With PBEsol on HSE06 geometries, we obtain for vanadium in an interstitial position in zinc-blende SiGe [F-43m, No. 216] (an ordered alloy, charge 0, spin 1/2, about C3v symmetry, nucleus: Si with 4 Ge at 2.39 to 2.48 Å and 1 V at 2.43 Å, 2.43 Å from the atom with the most spin, mean of 3 alike) (remark: the ground state is unsure) a ∫(ρ↑ − ρ↓) dV over the atom's Voronoi cell of 0.011 electrons.

With transition-state theory on HSE06-D3(BJ)//r2SCAN+rVV10, we obtain for the etch step (*O)SiF3 + CF3(g) → *O• + SiF3(CF3)(g) (CF3• breaking the last Si-O back bond, from the Si side; once the site has reacted with 2 HF) on amorphous SiO2 with 4.1 F/nm² (four-coordinate silicon site, initial bond distances 1.56, 1.57 and 1.57 Å to fluorine and 1.60 Å to oxygen, 1.45 nm² cell) (remark: this method missed its lab check on barriers; a lower path may exist; one patch of a glass that a learned potential made; one site of one small amorphous model; semilocal DFT tends to lower or remove radicals' barriers; the surface is metastable, as it has a lower form) a common logarithm of the reaction frequency per free site in s⁻¹ at 25 °C, gas supplied at 1 Torr of -55.5, a common logarithm of the reaction frequency per free site in s⁻¹ at 250 °C, gas supplied at 1 Torr of -31.6, a common logarithm of the reaction frequency per free site in s⁻¹ at 600 °C, gas supplied at 1 Torr of -18.7 and a lg(k/s⁻¹) at 25 °C, reactant already adsorbed of -46.4.

Calculations on the Si–Si oxidation reaction between the HO2⁻ anion and the Si(SiH3)F2–SiH3 molecular cluster model of silicon in water (multistep oxidation, 1 extra explicit water, 1 M etchant) with r2SCAN-D4/SMD//B3LYP-D4 (remark: this method missed its lab check; with so few waters the separated reactants lie too high, so the etchant seems too reactive) yield a Gibbs energy of the fourth transition state relative to the separated reactants (2 Si-O bonds form, Si-Si breaks, O-O breaks and H transfer, 25 °C) of -69.8 kJ/mol and a ΔG of the product complex vs. separated reactants (25 °C) of -600.8 kJ/mol.

Calculations on the elementary step H2O* → OH* + H* on the Ru(0001) surface precovered by 1.9 chd nm⁻² (1.59 nm² cell, chd: 1,3-cyclohexadiene) with RPBE//rev-vdW-DF2 yield an activation energy (E_a) relative to the adsorbed reactant state of 0.69 eV and an E_a,rev (from separately adsorbed products) of 1.19 eV.